Calculated properties

titanium-doped Hf0.5Zr0.5O2, monoclinic P21/c polymorph, 12.5% cation-site doping, in-plane cell vectors of the polar phase's (001) plane scaled by -2% biaxial strain, own orientation of lowest energy, one special quasi-random Hf14Zr14Ti4O64 cell by DFT (r2SCAN) (remark: not checked against measurements) => energy relative to the polar o-phase (Pca2_1) film -52.2 meV per formula unit
amorphous InZnO_x (In/Zn = 2/1), Zn atom (bonded to 4 O; 2.97 Å from the defect) at interstitial H (charge -1; as H on metal; nearest metals In at 1.8 Å, In at 2.1 Å, In at 2.4 Å, Zn at 3.0 Å and Zn at 3.1 Å) by LAK on r2SCAN geometries (remark: such values missed their lab check; a learned potential made the glass; usually not the lowest form at this charge) => ⁶⁷Zn NMR quadrupolar coupling parameter C_Q 28.0 MHz
clean Si(111)-(2×2) with adatoms, reaction PCl3(g) → PCl2* + Cl* (dissociative adsorption; PCl2 goes to the Si adatom and Cl to the Si rest atom) at an adatom and the nearest rest atom (bare Si and bare Si), slab model with a 1.54 nm² lateral cell by r2SCAN+rVV10 (remark: not checked against measurements) => adsorption energy before reaction, E(adsorbed) − E(separated) -0.56 eV, energy of reaction, from isolated reactants to product -2.74 eV
m-zirconia, Ta-H pair (Ta_{Zr}–H_{i}), lowest-energy structure taken separately for each charge by DD-r2SCAN (remark: the supercell may bias an open shell's anisotropy; not checked against measurements) => minimum eigenvalue of the elastic dipole tensor P(q = -1), electron chemical potential at the VBM (positive for a defect that expands the host) -4.7 eV, intermediate principal component of the defect elastic dipole in charge state -1, Fermi energy at the valence-band maximum, positive for a defect that expands the host 0.9 eV, largest eigenvalue of the defect force-dipole tensor at charge -1, with the Fermi level at the valence band edge (positive when the defect expands the lattice) 4.9 eV
otherwise H-passivated Ge(001)-2×1 surface, reaction AsCl3(g) → AsCl2* + Cl* (dissociative adsorption) at the two atoms of one dimer (bare Ge and bare Ge), slab model with a 2.56 nm² lateral cell by rev-vdW-DF2//r2SCAN+rVV10 (remark: r2SCAN+rVV10 missed its lab check on barriers; a barrierless path may exist) => ΔE‡ (from the adsorbed state) 0.02 eV, apparent activation energy (TS relative to the separated reactants) -0.54 eV, ΔE‡_rev 1.54 eV, effective energy barrier (largest climb from any state to any later state on the path) 0.02 eV
BP (space group F-43m) doped with Ge to 1.3×10²¹ cm⁻³ (3.12% substitution of P), neutral dopants arranged periodically, fixed undoped r2SCAN cell, without spin-orbit interaction by DFT (r2SCAN) (remark: the same calculation in HSE06 missed its lab check) => plasma effective mass of holes (undoped host, rigid bands, same carrier density) 0.416 m_0, unscreened free-carrier plasma energy from rigid emptying of the undoped host's valence bands to the same hole concentration 2.11 eV
amorphous In-Ga-Zn oxide (In:Ga:Zn = 4:1:1), O atom (neighbours Ga at 1.82 Å (which has 4 O), In at 2.08 Å (5 O), In at 2.11 Å (4 O); 2.57 Å from the defect) at an O vacancy (charge 0; the missing O was bonded to 2 In and 1 Ga; nearest metals In at 1.3 Å, In at 1.9 Å, Ga at 2.6 Å, Zn at 3.1 Å and In at 3.9 Å) by LAK on r2SCAN geometries (remark: such values missed their lab check; a learned potential made the glass) => C_Q(¹⁷O) 5.44 MHz, quadrupolar asymmetry parameter ηQ 0.17
reaction Cu(hfac)* → Cu(CF3C(O)CC(CF3)O)* + H* on Al/Cu-terminated η2-CuAl(001) (axes b < c < a), hfac: hexafluoroacetylacetonate by harmonic transition-state theory on optB88-vdW//rev-vdW-DF2 (remark: the same calculation in rev-vdW-DF2 missed its lab check on barriers; the barrier may be too low, as DFT didn't follow the whole path; a much lower path may exist) => log10(k1/s⁻¹), forward step, T = 200 °C -3.5, log10(k1/s⁻¹), forward step, T = 300 °C -0.5, log10(k1/s⁻¹), forward step, T = 400 °C 1.7, log10 kb (s⁻¹ per site, unit coverages) at 300 °C 5.9
wurtzite-type AlN with zinc substituted on 4.17% and tin on 4.17% of the cation sites, cell relaxed to zero stress, single Al44Zn2Sn2N48 SQS, lowest-energy polarization inversion path found with no imposed uniformity, 48 f.u. by DFT (PBEsol) (remark: not checked against measurements) => activation barrier for ferroelectric switching 88.9 meV per formula unit
gaseous CoCp(CO)(py), name: carbonyl(cyclopentadienyl)(pyridine)cobalt by ωB97M-V//ωB97X-D3(BJ) (remark: a ground state's spin is unsure) => spin degeneracy of the electronic ground state 3
fluorinated rutile TiO2 (110) surface in reconstructed form, terminal and bridging F present, with 5.2 O per nm² replaced by 2 F each, periodic surface cell, 1.15 nm² in area by r2SCAN+rVV10 (remark: a rebuilt layer, which a real surface needn't reach; from a provisional projection; sensitive to the slab's thickness) => mean ICOHP of the intact back bonds to F, O before the modification (lifted surface Ti bonded to 2 F of the added atoms) -3.89 eV, mean ICOHP of the intact back bonds to F, O after the modification (lifted surface Ti bonded to 2 F of the added atoms) -3.42 eV
AlF3(s) in R-3c, etch reaction AlF3(s) + Hdmae(g) → AlF2(dmae)(g) + HF(g) (dmae = 2-dimethylaminoethoxide) by HSE06-D3(BJ)//r2SCAN+rVV10 (remark: only r2SCAN+rVV10 has a lab check's verdict) => energy of the overall reaction per atom removed 2.26 eV
the reaction TiI4* + Si* → TiI3* + SiI* on Si/Ti-terminated Ti5Si3(0001) by harmonic transition-state theory on rev-vdW-DF2 (remark: this method missed its lab check on barriers; the program warned about an electronic state; only an estimate, as no saddle converged) => log10 of the forward reaction rate per site in s⁻¹ at unit coverages and 200 °C 6.3, log10 of the forward reaction rate per site in s⁻¹ at unit coverages and 300 °C 7.3, log10 of the forward reaction rate per site in s⁻¹ at unit coverages and 400 °C 8.1, log10 kb (s⁻¹ per site, unit coverages) at 300 °C -0.3
the reaction CH3NC(CH3)N* → CH3NC(CH2)N* + H* on Al-terminated NiAl(100) by r2SCAN+rVV10//rev-vdW-DF2 (remark: not checked against measurements) => ΔE of reaction with adsorbates at infinite separation -0.60 eV
short-circuited LaNiO3/KNbO3/LaNiO3 (001) capacitor with a tetragonal P4mm film and LaO-terminated electrodes, 17 cation planes thick, ending in NbO2, cubic perovskite LaNiO3 strained to fit the film, started as one domain, polarity named as it started, planes counted from the interface that the polarization points away from by r2SCAN+rVV10 (remark: not checked against measurements; the film split into two opposed domains, so its polarization and field are only means) => out-of-plane polar cation–anion displacement in cation layer 7 0.11 Å, out-of-plane polar cation–anion displacement in cation layer 8 0.06 Å, out-of-plane polar cation–anion displacement in cation layer 9 0.08 Å, out-of-plane polar cation–anion displacement in cation layer 10 0.04 Å, out-of-plane polar cation–anion displacement in cation layer 11 0.02 Å, out-of-plane polar cation–anion displacement in cation layer 12 0.00 Å
PZT 50/50 (Pb2ZrTiO6) in R3m, rhombohedral, Ag-for-Zr substitution (AgZr) by r2SCAN with HSE06 band edges (remark: a further charge may be stable) => lower end of the stable charge-state range -3 e
entrance complex for the HfI3 + GeH3I abstraction channel of the gas-phase HfI4 + GeH3 reaction, spin multiplicity 2 by PBE0-D3(BJ)//ωB97X-D3(BJ) (remark: not checked against measurements; strong spin-orbit coupling is left out) => enthalpy relative to the separated reactants at 298 K -39.7 kJ mol⁻¹
gaseous SbO2(OH), name: hydroxodioxoantimony by G0W0@ωB97X-D3(BJ)//ωB97X-D3(BJ) => EB of occupied level 1 (numbered from the HOMO, degenerate levels grouped) 11.6 eV
diffusion of the pair of substitutional Sb and a vacancy on Si sites in bulk MnP-type NiSi by DFT (PBEsol) (remark: not checked against measurements) => migration energy (Em) 1.57 eV
tantalum (Ta) in Im-3m, cubic, Cd impurity by optB86b-vdW on r2SCAN geometries (remark: the same calculation in r2SCAN missed its lab check on differences between solutes) => activation energy for vacancy-mediated diffusion at equilibrium, referenced to the most stable site 3.80 eV
3C-silicon carbide in F-43m, cubic, B-P pair (BC–PSi), 3C polytype, charge +1, spin 1/2, about Cs symmetry, nucleus: C with 4 Si at 1.88 to 1.91 Å, 3.07 Å from the atom with the most spin, mean of 2 alike by PBEsol on HSE06 geometries (remark: probably depends on the cell's size) => A_iso(¹³C) 9.79 MHz, dipolar ¹³C hyperfine coupling constant T (A∥ = a_iso + 2T) 7.27 MHz, integrated spin magnetization in the atom's Voronoi volume 0.069 electrons
Cl_O in amorphous In-Ga-Zn-O (In:Ga:Zn = 1:3:2), at an O site with original bond lengths of 1.84 and 1.85 Å (Ga–O) and 1.99 Å (Zn–O) by DD-PBE0 (remark: a learned potential made the glass; not checked against measurements; one site in one model) => Fermi level, counted upwards from the conduction band minimum, at which the ion takes two electrons and parts into a neutral O vacancy and a distant ion (charge +1) -0.35 eV
O/TiN(100) at a coverage of 11.2 atoms/nm² on the initially bare surface, recoil ejection of O from the surface, outermost surface O, 2-fold coordinated to Ti, kicked straight out along the normal, lateral cell area 0.71 nm², 0 K by r2SCAN molecular dynamics (remark: not checked against measurements) => critical recoil energy 9.78 eV, ratio of the threshold recoil energy Tth to the fixed-atom removal energy E_rem 1.14
In-Ga-Zn oxide (amorphous, 1:4:1 metal atomic ratio), O atom (bonded to 1 In, 1 Ga and 1 Zn; 2.75 Å from the defect) at an O vacancy holding one H (charge -1; as H on metal; the missing O was bonded to 1 In, 1 Ga and 2 Zn; nearest metals Zn at 1.9 Å, Zn at 2.0 Å, Ga at 2.2 Å, In at 2.2 Å and Ga at 3.4 Å) by LAK on r2SCAN geometries (remark: such values missed their lab check; a learned potential made the glass; metals trap two of the electrons, and in HSE06 such forms are almost never as stable as charge +1; includes a lasting rearrangement of the glass) => C_Q(¹⁷O) 4.11 MHz